Calculated properties

[PBEsol] wurtzite ZnO with 8.33% Sr on the cation sublattice, 0 GPa, one Zn44Sr4O48 quasirandom supercell, spatially uniform +P to −P switching through P6_3/mmc (remark: not checked against measurements): switching barrier = 125.6 meV per formula unit, energy of the reversed state relative to the start, with the dopants left in place = 0.3 meV per formula unit, spontaneous polarization (half the charge switched along c) = 80.5 μC/cm²
[PBEsol ΔSCF on r2SCAN+rVV10 geometries] bare Si(100), with buckled dimers (p(2×2)), N atom (in C3H8N; bonded to 2 C, and to Si of the surface) of the adsorbed product of the step Hf(NEtMe)4 → Hf(NEtMe)3* + NEtMe*, coverage 0.85 per nm² (remark: not checked against measurements; the product may have lower forms): core-level N 1s binding-energy shift (relative to N bonded to 2 C and Hf in gaseous Hf(NEtMe)4) = 0.16 eV
[LDA] 5-layer stack of MoS2 in AbA BcB CbC BcB CaC stacking, site order: bottom to top, uppercase = anion (remark: not checked against measurements): mean electrostatic potential at layer 2's atoms minus layer 1's (from the bottom) = -68.6 mV, mean electrostatic potential at layer 3's atoms minus layer 2's (from the bottom) = -2.6 mV, mean electrostatic potential at layer 4's atoms minus layer 3's (from the bottom) = 0.6 mV, mean electrostatic potential at layer 5's atoms minus layer 4's (from the bottom) = -93.6 mV
[r2SCAN+rVV10] lone Br atom on a substrate-free monolayer of hexagonal BN with one vacant N site, the relaxed defect's two sides differ, and one is called the upper, where it lands from below: height above the sheet's mid-plane = -2.37 Å, Bader charge of Br = -0.63 e, magnetic moment in the PAW sphere of Br = 0.00 μB, shortest distance from the guest Br to the sheet's B = 2.00 Å, largest displacement of an atom of the sheet = 1.06 Å, net spin moment = 0.00 μB